Computed values

We ran rev-vdW-DF2 on Zn(Me-amd)(C2H5) adsorbed on Ni(111) (Me-amd: N,N'-dimethylacetamidinate) (remark: this method missed its lab check; some starts fell apart, so it may be short-lived) and found that its adsorption energy E_ads (negative = bound) is -2.53 eV and its ΔE_f [Zn(s), CH4(g), NH3(g), H2(g) reference] is 4.12 eV.

We ran HSE06-D3//r2SCAN+rVV10 on atomic Br adsorbed on bare anatase TiO2(101) (surface coverage 0.86 /nm²) (remark: not checked against measurements) and found that its adsorption energy (negative if bound) is -0.53 eV and its adsorption energy using one-half the total energy of free Br2 as the zero is 0.62 eV.

When MeCHO adsorbed on amorphous Al2O3 with 7.2 OH per nm² (molecularly adsorbed at 0.90 per nm²) is calculated with ωB97M-V//r2SCAN+rVV10 (remark: not checked against measurements; one small patch, and a learned potential made the glass; the surface is metastable, as it has a lower form; at best metastable, as a reacted form is lower in r2SCAN+rVV10), the adsorption energy (negative if bound) is -1.08 eV.

When Ir(EtCp)(chd) adsorbed on Ir(111) precovered with 7.4 O per nm² (1.61 nm² cell, chd: 1,3-cyclohexadiene) is calculated with r2SCAN+rVV10//rev-vdW-DF2 (remark: the same calculation in rev-vdW-DF2 missed its lab check on clean surfaces; includes a transfer of charge that depends on the cell, and is probably overstated; an adsorbed state may be short-lived), the adsorption energy E_ads (negative = bound) is -1.40 eV.

When hexafluoroacetylacetone (enol) adsorbed on Si0.5Ge0.5(100)-(2×1), with one Cl on each dimer atom (coverage 0.82 per nm², intact) is calculated with r2SCAN+rVV10 (remark: not checked against measurements; one random arrangement of the alloy), the adsorption energy (negative if bound) is -0.43 eV.

We ran rev-vdW-DF2 on adsorbed SiH3OCH3 on Si-terminated TaSi2(10-12) (remark: this method missed its lab check) and found that its adsorption energy E_ads (negative = bound) is -1.19 eV and its E_form using CH4, H2O, SiH4 and H2 gases as references is -0.71 eV.

We ran rev-vdW-DF2 on the AlHF2 adsorbate on Rh(111) (remark: this method missed its lab check; a bond is so stretched that an adsorbate may be little more than its pieces) and found that its adsorption energy E_ads (negative = bound) is -2.34 eV and its formation energy relative to Al(s), HF(g) and H2(g) is -4.55 eV.

When SiH2(NMe2)2 adsorbed on Ru(0001), with a full layer of H in fcc hollows (coverage 0.99 per nm², intact) is calculated with vdW-DF2 (remark: not checked against measurements), the adsorption energy (negative if bound) is -0.51 eV.